[r²SCAN+rVV10] α-cristobalite SiO2(101) with 4.9 single silanols per nm², surface O atom (bonded to Si, and to In of the adsorbate; 0.3 Å below the adsorbate-free surface's top heavy atom) beside the adsorbed product of the step O-InMe2* + O3 → O-InMe(OOOMe)* (earlier: InMe3 binds at O-H and loses Me as CH4), coverage 0.61 per nm² (remark: the product may have lower forms): bond length O-Si = 1.58 Å, bond length O-In (to the adsorbate) = 2.02 Å